DFT results

bcc ruthenium was studied in RPA@r2SCAN, where its structural energy difference ΔE relative to the hcp phase equals 556.4 meV/atom. cubic zinc (Zn) (Fm-3m) was studied in RPA@r2SCAN, where its structural energy difference ΔE relative to the hcp phase equals 12.28 meV/atom.